Simulation summary

YCd3 (space group Cmcm)
functional: r2SCAN+rVV10
bulk modulus B0: 67 GPa

orthorhombic Cr₆DyGe₆ (space group Amm2, no. 38)
functional: r²SCAN
mass per unit volume: 7.37 g/cc
E_compound − E_competing phases: -26 meV atom⁻¹
Fermi-level density of states: 0.32 per eV per atom